PBEsol gives diffusion of interstitial zirconium in baddeleyite-type HfO2 (path: the lowest for long-range travel along one line, charge +2) (remark: not checked against measurements) a migration barrier of 2.23 eV.

transition-state theory on r2SCAN+rVV10 predicts that the reaction [C8H10N]* + HfCp(NMe2)3 → NMe2* + [C8H10N]Hf(C5H5)(NMe2)2* (HfCp(NMe2)3 = (cyclopentadienyl)tris(dimethylamido)hafnium) at a full inhibitor layer of N,N-dimethylaniline (bound by PhNMe2 → C8H10N* + ½ H2; 1.9 per nm²) on bare Ru(0001) slab (1.57 nm² cell, gas at 10 Pa) (remark: not checked against measurements; from a constrained structure, not a true saddle; with estimated vibrations) has a log10 of the prefactor of the reaction from the adsorbed state in s⁻¹ (250 °C) of 8.4 and a log10 of the rate constant of the reaction from the adsorbed state in s⁻¹ (250 °C) of -38.2.

RPBE on rescaled rev-vdW-DF2 geometries gives one boron atom incorporated on the tantalum sublattice of TaSi2 at 3.3 Å below the silicon-terminated (10-12) face (B relaxes off the site) (remark: the same calculation in rev-vdW-DF2 missed its lab check on pure metals; metastable, as the impurity lies lower away from the site) a substitution energy (B taken from gaseous BH3 minus 3/2 H2, Ta returned to solid Ta) of 2.91 eV.

transition-state theory on HSE06-D3(BJ)//r2SCAN+rVV10 gives the reaction N-H* + Ru(EtCp)2 → N-Ru(EtCp)* + EtCpH (Ru(EtCp)2 = bis(ethylcyclopentadienyl)ruthenium) at a full inhibitor layer of benzoic acid (bound by PhCOOH + NH2* → C7H5O2* + NH3; 4.3 per nm²) on amorphous Si3N4 with 4.3 NH2 and 4.3 NH per nm² (1.16 nm² cell, gas at 10 Pa) (remark: not checked against measurements; from a constrained structure, not a true saddle; its edge-sharing tetrahedra may be unusually reactive; one patch of a glass that a learned potential made; the final products' energy is unknown; the slab has a lower form; with estimated vibrations) a log10 of the net rate per site in s⁻¹, ignoring competing reactions (150 °C) of -115.1, a log10 of the net rate per site in s⁻¹, ignoring competing reactions (250 °C) of -93.4 and a log10 of the net rate per site in s⁻¹, ignoring competing reactions (350 °C) of -78.6.

r2SCAN+rVV10//rev-vdW-DF2 gives HCN adsorbed on Cu(111) (remark: the same calculation in rev-vdW-DF2 missed its lab check) an adsorption energy (negative if bound) of -0.53 eV and a formation energy (against CH4(g), NH3(g) and H2(g)) of 3.06 eV.

PBEsol + Landauer transport gives substitutional Zn on the Al site at the Σ5(310)[001] symmetric tilt grain boundary of CsCl-type NiAl (1.29 solute atoms per nm²) (remark: the same calculation in r2SCAN missed its lab check on pure metals' clean boundaries; may not be converged) a specific resistance added to the clean boundary's of -0.017 fΩ m², a specific resistance of 0.539 fΩ m², a mean electron reflection probability of 35.2 % and a Landauer conductance per area of 0.6526 ×10¹⁵ S/m².

PBEsol gives perovskite-type SrTiO3 ((111) film clamped to the lattice of SrNbO3, space group Cc, pseudocubic axes a ≤ b ≤ c) (remark: the same calculation in PBEsol on the r2SCAN+rVV10 structure missed its lab check) an optical permittivity along a of 5.63, an optical permittivity along b of 5.77 and an optical permittivity along c of 5.78.

rev-vdW-DF2 predicts that BOC(CH3)(CHC(CH3)(O))_ad → acac_ad + B_ad on iridium (211) (acac: acetylacetonate) (remark: not checked against measurements) has a reaction energy (each species adsorbed separately) of 0.17 eV.

harmonic transition-state theory on r2SCAN+rVV10//rev-vdW-DF2 predicts that the dissociation of adsorbed W(CH2)(CH3) into adsorbed W(CH3) and CH2 on the Si-terminated (112) surface of tetragonal WSi2 (remark: the same calculation in rev-vdW-DF2 missed its lab check on barriers; the surface itself rearranges) has a log10 of the backward rate constant in s⁻¹ (300 °C, per site at unit coverages) of 2.6.

r²SCAN gives a Zn atom (bonded to 4 O; 3.64 Å from the defect) at an O vacancy (charge +2; the missing O was bonded to 4 Zn; nearest metals Zn at 2.0 Å, Zn at 2.4 Å, Zn at 2.4 Å, Zn at 2.5 Å and Zn at 3.2 Å) in amorphous ternary oxide containing indium and zinc in a mole ratio of 1 to 5 (remark: such values missed their lab check; a learned potential made the glass; includes a lasting rearrangement of the glass) a quadrupole coupling C_Q of ⁶⁷Zn of 23.0 MHz and a field-gradient asymmetry η of 0.29.

CCSD(T)//PBE0-D3(BJ) gives the gas-phase reaction Ge(NHMe)4 → Ge(NHMe)3 + NHMe (remark: not checked against measurements) a bond dissociation enthalpy at 298 K of 344.0 kJ/mol.

r²SCAN gives a Zn atom (bonded to 5 O; 3.25 Å from the defect) at an O vacancy holding one H (charge -1; as H on metal; the missing O was bonded to 2 Ga and 2 Zn; nearest metals Zn at 1.9 Å, Ga at 2.1 Å, Ga at 2.1 Å, Zn at 2.2 Å and Zn at 3.2 Å) in amorphous ternary oxide containing gallium and zinc in a mole ratio of 1 to 1 (remark: such values missed their lab check; a learned potential made the glass; metals trap two of the electrons, and in HSE06 such forms are almost never as stable as charge +1) a quadrupole coupling C_Q of ⁶⁷Zn of -15.6 MHz and a field-gradient asymmetry η of 0.59.

HSE06 ΔSCF on r2SCAN+rVV10 geometries gives an F atom (bonded to Al of the surface; one of 2 alike) of reacted NF3 (split into NO (with O from the slab, with no bond to the surface) and 3 × F (on Al)) on amorphous Al2O3 with 7.2 F per nm² (coverage 0.90 per nm²) (remark: its lab check passed, but had no case like this; one small patch, and a learned potential made the glass; the surface is metastable, as it has a lower form; other products may be lower; less sure, as electrons probably drifted into a level that the hole pulls down) a core-level F 1s binding energy (from the vacuum level of the adsorbate-free surface, calibrated to one measured line) of 691.81 eV.

HSE06 predicts that a magnesium atom occupying a zirconium lattice site in ZrHfO4 in P-1 (an ordered alloy, with the pure elements as reservoirs) (remark: a hybrid suits this metal reservoir poorly; not checked against measurements) has a formation energy with Fermi level in mid gap of 4.72 eV, a most stable charge with Fermi level in mid gap of -2 e, a formation energy with Fermi level at valence band top (charge +2) of 6.24 eV, a formation energy with Fermi level at valence band top (charge +1) of 6.50 eV, a formation energy with Fermi level at valence band top (charge 0) of 7.43 eV and a formation energy with Fermi level at valence band top (charge -2) of 10.17 eV.

a collision-limit estimate on PBE0-D3(BJ) predicts that the gas-phase reaction AlBr3(NHMe2) → AlBr3 + HNMe2 (remark: not checked against measurements) has a log10 of an upper bound on the high-pressure rate constant in s⁻¹ (200 °C) of -0.7, a log10 of an upper bound on the high-pressure rate constant in s⁻¹ (300 °C) of 2.7 and a log10 of an upper bound on the high-pressure rate constant in s⁻¹ (400 °C) of 5.0.

r²SCAN gives ZrO2 (polar orthorhombic Pca2₁) doped with Mg on 3.12% of the cation sublattice and charge-balanced by vacancies on 1.56% of O sites ((111) film at +2% biaxial strain, one quasi-random Zr31MgO63 cell, uniform polarization reversal through the tetragonal structure) (remark: not checked against measurements) a switching barrier of 19.9 meV per formula unit, an energy of the reversed state relative to the start, with the dopants left in place of 5.6 meV per formula unit and a spontaneous polarization (half the charge switched along c) of 40.7 μC/cm².

rev-vdW-DF2 predicts that SiCl3OC(CH3)(CHC(CH3)(O)) adsorbed on Si-terminated IrSi(011) (axes b < a < c) (remark: a lower, chelated state may have been missed) has a shortest bond from adsorbate O to surface Si of 1.70 Å, a shortest bond from adsorbate C to surface Si of 1.97 Å, a longest C-C bond length within the adsorbate of 1.52 Å, a longest C-O bond length within the adsorbate of 1.46 Å, a O-Si bond length within the adsorbate of 1.60 Å and a longest Si-Cl bond length within the adsorbate of 2.05 Å.

r²SCAN gives Ru on Zr's site in monoclinic ZrO2 in P21/c (net spin 2 μB at charge +2 and 3 μB at charge +1) (remark: the spin is unsure; a lower electronic state was found; from an extrapolated curve; such values missed their lab check) a relaxation energy (charge +2, from the geometry of charge +1) of 1.10 eV and a Huang Rhys factor (charge +2, from the geometry of charge +1) of 30.

r2SCAN-D4//ωB97X-D3(BJ) gives S⁺ fragment ion production via e⁻ + FeS2 → FeS + S⁺ + 2e⁻ in the gas phase (remark: not checked against measurements; a ground state's spin is unsure) a thermochemical threshold energy at 0 K of 13.36 eV.

PBEsol ΔSCF on r2SCAN geometries gives a complex of germanium at a substitutional site and oxygen at a substitutional site in diamond (C) (charge -2, atom: Ge with 1 O at 1.70 Å and 5 C at 1.82 to 2.21 Å, part of the defect) (remark: such values missed their lab check) a core-level Ge 2p binding-energy shift (relative to Ge on C's site at charge 0) of -2.50 eV.

r2SCAN on r2SCAN+rVV10 geometries gives an F atom (bonded to W; F-W 1.87 Å) of intact adsorbed WF6 on bare AlN(10-10) (coverage 1.08 per nm²) (remark: partly dissociated, with a bond stretched by over 18%; at best metastable, as a reacted form is lower; less sure, as electrons probably drifted into a level that the hole pulls down) a Bader charge of F (with the core hole, counting its charge) of 0.06 e and an adsorbate's gain of Bader electrons with the core hole (which overstates the charge transfer) of 0.47.

r2SCAN+rVV10 gives wurtzite-structure GaN with 16.7% of its cation sites occupied by B ((0001) film at +1% biaxial strain, one quasi-random Ga40B8N48 cell, uniform polarization reversal through the layered hexagonal structure) (remark: this method missed its lab check; real films switch at far lower fields) an intrinsic coercive field from the path's steepest slope (forward) of 36.5 MV/cm and an intrinsic coercive field from the path's steepest slope (backward) of 35.3 MV/cm.

rev-vdW-DF2 predicts that an ordered monolayer of the silanetriol C8H20O3Si (O-H* + R-Si(OH)3 → O-Si(OH)2R* + H2O, R = octyl) on α-cristobalite SiO2(101) slab with a single-silanol surface coverage of 4.9 per nm² (remark: this kind of calculation missed its lab check; the silanes aren't cross-linked) has a packing density with the lowest energy per molecule (out of 2.45 and 4.9) of 2.45 molecules/nm².

r²SCAN gives a Ga atom (bonded to 6 O; 3.79 Å from the defect) at interstitial H (charge +1; as a hydroxyl; nearest metals Zn at 2.2 Å, Ga at 2.4 Å, Zn at 2.4 Å, In at 2.6 Å and In at 2.8 Å) in amorphous indium gallium zinc oxide with an atomic ratio of In:Ga:Zn = 2:1:1 (remark: such values missed their lab check; a learned potential made the glass) a quadrupole coupling C_Q of ⁷¹Ga of 9.0 MHz and a field-gradient asymmetry η of 0.20.